A Cl atom (in Cl3HHfInO2; bonded to Hf; one of 2 alike) of the adsorbed product of the step In-O-H* + HfCl4 → In-O-HfCl3* + HCl (earlier: InMe3 binds at O-H and loses Me as CH4, then H2O replaces the grafted group's Me with OH, releasing CH4 (twice)) on α-cristobalite SiO2(101) with 4.9 single silanols per nm² (coverage 0.61 per nm²) was studied in PBEsol ΔSCF on r²SCAN+rVV10 geometries (remark: not checked against measurements; the product may have lower forms), where its Cl 2p3/2 core-electron binding energy shift (ΔCEBE) relative to Cl bound to Hf in an isolated HfCl4 molecule equals -1.81 eV.
An O atom (bonded to 1 Ga and 2 Zn; 2.39 Å from the defect) at an O vacancy (charge 0; the missing O was bonded to 2 Ga and 2 Zn; nearest metals Ga at 1.4 Å, Zn at 1.6 Å, Zn at 2.3 Å, Ga at 2.4 Å and Zn at 3.5 Å) in amorphous InGaZnO4 was studied in HSE06 on r²SCAN geometries (remark: such values missed their lab check; a learned potential made the glass; the sign means little, as η is near 1), where its nuclear quadrupole coupling constant C_Q of ¹⁷O equals 4.18 MHz.
A Cl atom (bonded to Al, and to Hf of the surface; one of 2 alike) of intact adsorbed AlCl3 on hydroxylated monoclinic HfO2(-111), with 2.3 terminal OH and 2.3 bridging OH per nm² (coverage 0.76 per nm²) was studied in HSE06 ΔSCF on r²SCAN+rVV10 geometries (remark: not checked against measurements), where its Cl 2p3/2 core-electron binding energy shift (ΔCEBE) relative to Cl bound to Al in an isolated AlCl3 molecule equals -2.61 eV.
Within PBE0-D3(BJ)/SMD//B3LYP-D4, the aqueous Ga(OH)F(H2O)-OGa(OH)2(H2O) + HF reaction (Ga–O cleavage, Ga2O3 cluster model) (extra explicit waters: 3, etchant: 1 M, path: new group binds to the metal first) (remark: this method missed its lab check; includes the metal's uptake of water; the metal may hold too few waters; forms with a further bridge, which can be much lower, were left out) is found to have a reactant-complex free energy at 25 °C, referenced to the free reactants of -8.2 kJ mol⁻¹, a free energy of TS1 with respect to the isolated reactants at 25 °C (Ga–F formation with 2 H transfers) of 13.5 kJ mol⁻¹, a Gibbs free energy change from the separated reactants to the bond-intact intermediate bearing a new non-water ligand on the metal center at 25 °C of -28.4 kJ mol⁻¹, a ΔG(isolated reactants → transition state 2) for cleavage of the Ga–O bond at 25 °C of 4.8 kJ mol⁻¹ and a Gibbs free energy of the product complex relative to the separated reactants at 25 °C of -21.7 kJ mol⁻¹.
scission of surface-bound HCOOH into surface-bound HCO and OH on Mo(110) predosed with Cl to 8.9 atoms/nm² (surface cell area 1.12 nm²) was studied in RPBE//rev-vdW-DF2 (remark: not checked against measurements; the layer rearranges into a higher form than its reference, and a lower one may exist), where its ΔE of reaction with adsorbates at infinite separation equals 0.75 eV.
Within B3LYP-D4/C-PCM with no outer waters, [Zn(C5H7O2)(H2O)4]+ in aqueous media (octahedral, singlet, ligand bound by 2 carbonyl O; ligand, in any protonation state: acetylacetonate) is found to have a highest ν_harm of 3830 cm⁻¹.
Within B2GP-PLYP-D3(BJ)//ωB97X-D3(BJ), the gas-phase dissociative ionization e⁻ + W(NtBu)(NMe2)2 → W(NtBu)(NMe2) + NMe2⁺ + 2 e⁻ (remark: not checked against measurements; a ground state's spin is unsure; the ion is taken intact, though it has a lower isomer) is found to have a minimum energy thermochemically required for the reaction at 0 K of 13.20 eV.
one Ni atom on suspended single-layer 1T-SnS2 with a closest-spaced pair of V_S, one per face (adsorption configuration, supercell of 46 atoms excluding the adatom) was studied in HSE06+rVV10 on r²SCAN+rVV10 geometries, where its highest occupied level relative to vacuum on the atom side equals -6.39 eV and its LUMO energy relative to the vacuum level on the atom's side equals -4.79 eV.
Within PBEsol on HSE06 geometries, the Ge–vacancy complex (Ge_Si–V_N) in beta-Si3N4 (space group P6_3/m, No. 176) (charge 0, spin 1/2, on the N site with 3 Si at a mean 1.73 Å, about Cs symmetry, nucleus: N with 3 Si at 1.74 to 1.75 Å, 1.74 Å from the atom with the most spin) is found to have an isotropic hyperfine parameter A_iso of ¹⁴N of 13.1 MHz, a nitrogen-14 anisotropic hyperfine parameter (A∥ − a)/2 of 1.10 MHz, a ¹⁴N NQCC of -2.20 MHz and a net spin within the atom's Voronoi cell of 0.023 electrons.